Calculated properties

ZnScSe2 (P4/mmm) by HISS => theoretical band-gap energy 0.0 eV
KLiPdCl6 (P312) by AM05 (remark: doubtful) => electron band mass 6.28 m_0